Na2Bi2S3Te in Cm by RPBE => mh* (harmonic average over directions) 0.753 m0
Ga2Al2P3As in Cm by GGA-PBEsol => mh* (harmonic average over directions) 0.209 m0
Pb2MoWO8 in I-4 by r²SCAN => mh* (harmonic average over directions) 1.388 m0, PbWO4–PbMoO4 mixing energy (I41/a endmembers as reference) 0.233 meV per atom
In2SeS in Cm, two-dimensional crystal, 2-layer-thick film by vdW-DF-cx => mh* (harmonic average over directions) 2.398 m0
KGeI3 in R3m by WC => mh* (harmonic average over directions) 0.120 m0
Cd10Se8TeS in C222 by GGA-PBE => mh* (harmonic average over directions) 0.150 m0, Cd5Se4Te–Cd5Se4S mixing energy (I-4m2 endmembers as reference) 0.517 meV per atom
CsKZnS2O6 in R3m by GGA-PBE => mh* (harmonic average over directions) 5.759 m0, Cs2ZnS2O6–K2ZnS2O6 mixing energy (R-3m endmembers as reference) 6.062 meV per atom
SnSiGe4N8 in C2/m by r2SCAN+D3(BJ) => mh* (harmonic average over directions) 0.778 m0